Simulation summary

## SiH<sub>3</sub>CH<sub>3</sub>* → SiH<sub>2</sub>CH<sub>3</sub>* + H* on Ni-precovered, Si-terminated NiSi<sub>2</sub>(111) (15.6 Ni/nm²), slab cell with a surface area of 1.15 nm²
rev-vdW-DF2 results
remark: this method missed its lab check on clean surfaces' barriers
intrinsic activation energy of the surface step, from the adsorbed reactant: 0.04 eV
reverse barrier referenced to the products adsorbed separately: 0.13 eV
transition-state energy referenced to the vapor-phase reactant: -1.57 eV

## β-Si<sub>3</sub>N<sub>4</sub> (space group P6<sub>3</sub>/m), Hf–Al complex (Hf<sub>Si</sub>–Al<sub>Si</sub>), charge 0, spin 1/2, about Cs symmetry, nucleus: Hf with 5 N at 1.97 to 2.78 Å, part of the defect, 2.02 Å from the atom with the most spin
DFT-HSE06 results
spin density integrated over the atom's Voronoi cell: -0.008 electrons
integrated s spin density inside the atomic PAW sphere: -0.001 electrons
p-orbital spin population in the atom's PAW sphere: 0.002 electrons
integrated d spin density inside the atomic PAW sphere: -0.013 electrons

## LaF<sub>3</sub> (0001) surface, ligand transfer F* + Ga(CH3)3 → CH3* + GaF(CH3)2, which hands CH3 to a top La atom (originally bonded to 9 F), 1.33 nm² slab cell
RPBE//r2SCAN+rVV10 results
remark: r2SCAN+rVV10 missed its lab check on barriers; a higher saddle may lie on the way; a lower path may exist; the ligand ends on another atom
largest cumulative energy rise from any state to a later one on the reaction and desorption pathway: 1.86 eV

## polar orthorhombic (Pca21) ZrO<sub>2</sub> with Ga on 6.25% of the cation sites and compensating vacancies on 1.56% of the O sites, (001) film, equibiaxial strain +3%, one SQS realization (Zr<sub>30</sub>Ga<sub>2</sub>O<sub>63</sub>), lowest unconstrained path found for polarization switching in 32 f.u.
HSE06 on r2SCAN+rVV10 geometries results
remark: not checked against measurements; the polar phase is strongly distorted
polarization reversal barrier: 56.8 meV per formula unit

## niobium nitride NbN (space group P-6m2), vacancy-mediated migration of Zn, at a Nb lattice site with a paired Nb vacancy, rich limits bounded by the pure elements or by spontaneously forming vacancies, no competing compounds included
optB86b-vdW on r2SCAN geometries results
remark: the same calculation in r2SCAN missed its lab check; diffusion in real samples may be far faster
E<sub>a</sub> for diffusion, equilibrium c<sub>v</sub>, Nb-rich: 5.65 eV
E<sub>a</sub> for diffusion, equilibrium c<sub>v</sub>, N-rich: 2.98 eV

## isolated Nb adatom on the bare MgO(100) surface, unreacted adsorbed state
rev-vdW-DF2 results
remark: the same calculation in r2SCAN+rVV10 missed its lab check; the program warned about an electronic state
adsorption energy relative to the isolated gas-phase atom (positive = exothermic): 1.65 eV

## Sb on Si's site near the interface of SiO2 on Si(001) (model 3), 1.2 Å into the amorphous SiO2 from interface 2, at a site bonded to 4 O, Fermi level at the VBM of Si, against rhombohedral Sb and Si
DFT-r2SCAN results
remark: one site in one model; includes a wider rearrangement of the stack; not converged with the cell's size; not checked against measurements
E<sub>f</sub> (q = +1): 4.98 eV
E<sub>f</sub> (q = 0): 5.18 eV

## wurtzite AlN, Mg–Hf complex (Mg<sub>Al</sub>–Hf<sub>Al</sub>), energetically preferred configuration in each charge state
DFT-HSE06 results
remark: not checked against measurements
charge-state +1 relaxation volume, Fermi level pinned to the valence band edge: 13.1 Å^3
relaxation volume for q = +1, E<sub>F</sub> at the CBM: 20.1 Å^3
strain derivative of the defect formation energy, dE_f/dε, for biaxial tension in the (001) plane, q = +1, E<sub>F</sub> at the VBM: -274 meV/%
minimum ∂E<sub>form</sub>/∂ε over orientations, uniaxial tension along [100] with lateral relaxation, charge state +1, Fermi level at E<sub>v</sub>: -98 meV/%
max. dE_f/dε over orientations (uniaxial stress ∥ [100], tensile ε > 0, q = +1, E<sub>F</sub> = E<sub>VBM</sub>): -97 meV/%

## amorphous In-Ga-Zn oxide (In:Ga:Zn = 2:3:1), O atom (bonded to 1 In and 2 Ga; 3.20 Å from the defect) at an O vacancy (charge 0; the missing O was bonded to 1 In and 2 Ga; nearest metals Ga at 1.6 Å, Ga at 1.6 Å, In at 2.3 Å, Ga at 3.5 Å and Ga at 3.8 Å)
HSE06 on r2SCAN geometries results
remark: such values missed their lab check; a learned potential made the glass
¹⁷O C_Q: 6.44 MHz

## gaseous TaCl2(OEt), name: dichloro(ethoxo)tantalum
G0W0@ωB97X-D3(BJ)//ωB97X-D3(BJ) results
remark: not checked against measurements; spin-contaminated
electron binding energy of occupied level 1, numbered downward from the highest with degenerate levels taken together: 6.7 eV
electron binding energy of occupied level 2, numbered downward from the highest with degenerate levels taken together: 11.8 eV
electron binding energy of occupied level 3, numbered downward from the highest with degenerate levels taken together: 12.0 eV
electron binding energy of occupied level 4, numbered downward from the highest with degenerate levels taken together: 12.3 eV
electron binding energy of occupied level 5, numbered downward from the highest with degenerate levels taken together: 12.4 eV
electron binding energy of occupied level 6, numbered downward from the highest with degenerate levels taken together: 13.4 eV

## reaction Rh(Me-amd)(CO)2* + O* → Rh(CH3NC(CH3)NCH2)(CO)2* + OH* on Rh(111) precovered with 10.2 O per nm², 1.57 nm² cell, Me-amd: N,N'-dimethylacetamidinate
harmonic transition-state theory on RPBE//rev-vdW-DF2 results
remark: the barrier may be too high, as the path starts above the reactants' lowest state; may be too fast, as any rise to the separated fragments isn't counted
lg(k<sub>f</sub>/s⁻¹) at 200 °C, site-normalised, unit coverages: 13.0
lg(k<sub>f</sub>/s⁻¹) at 300 °C, site-normalised, unit coverages: 13.1
lg(k<sub>f</sub>/s⁻¹) at 400 °C, site-normalised, unit coverages: 13.1

## GeTe (space group R3m), polar rhombohedral structure, in uniaxial strain normal to (10-10), lateral lattice held
RPBE results
true tensile stress at 1.2% strain: 0.76 GPa
true tensile stress at 2.1% strain: 1.28 GPa
true tensile stress at 2.6% strain: 1.47 GPa
true tensile stress at 3% strain: 1.63 GPa
true tensile stress at 3.4% strain: 1.65 GPa

## zinc-blende InP, S–O complex (S<sub>P</sub>–O<sub>P</sub>), charge +1, spin 1/2, about Cs symmetry, nucleus: In with 1 O at 2.31 Å, 2 P at 2.58 Å and 1 S at 2.72 Å, with the most spin
r2SCAN on HSE06 geometries results
remark: this charge is never the stable one; the isotropic part lacks core polarization; in a test radical the isotropic part was over 25% off the all-electron value
isotropic hyperfine coupling constant a<sub>iso</sub> for ¹¹⁵In: 2190 MHz
¹¹⁵In anisotropic HF coupling A<sub>aniso</sub> (A∥ = A<sub>iso</sub> + 2A_aniso): 26.9 MHz

## Sn-substituted Pca2₁ HfO<sub>2</sub>, 6.25% of cation sites, -2% biaxially strained (111) film, disorder represented by a single Hf<sub>30</sub>Sn<sub>2</sub>O<sub>64</sub> SQS, concerted polarization flip via Pbcm as the oxygens pass between cations from one side of their plane to the other
r2SCAN+rVV10 results
remark: this method missed its lab check; real films switch at far lower fields
intrinsic coercive field for forward switching, from the steepest slope of the energy path: 16.3 MV/cm
theoretical intrinsic coercivity from the steepest slope of the polarization-reversal path, backward: 16.2 MV/cm

## a-GaZnO (Ga:Zn = 2:1), O atom (neighbours Ga at 1.86 Å (which has 4 O), Ga at 1.87 Å (4 O), Ga at 1.90 Å (5 O)), melt-quench model no. 6, without defects, 1 eV smearing, energy calibration from the experimental ZnO peak position
r2SCAN with half a core hole results
remark: not checked against measurements; a learned potential made the glass
X-ray absorption cross-section σ at O K-edge peak 1 of 3: 1.14 Mb
oxygen K-edge photoabsorption cross section at peak 2 of 3: 1.11 Mb
O K-edge XANES intensity at the top of peak 3 of 3 (as a cross section): 1.03 Mb

## beta-Ga<sub>2</sub>O<sub>3</sub> (space group C2/m), Be substitutional on Ga (Be<sub>Ga</sub>), charge 0, spin 1/2, on the Ga site with 4 O at a mean 1.84 Å, about Cs symmetry, nucleus: Be with 3 O at 1.60 to 1.65 Å, part of the defect, 1.98 Å from the atom with the most spin
DFT-HSE06 results
p-orbital spin population in the atom's PAW sphere: -0.004 electrons